compound  system  functional  remark  isotropic part of the 47Ti hyperfine tensor at the atom with the largest spin, charge state -3 [MHz]
titanium on the hafnium site near the interface of a-HfO2 on a-SiO2  at a depth of 0.4 Å in amorphous HfO2 from interface 2, 7-fold coordinated by O  HSE06  one site in one model; this method missed its lab check  29.1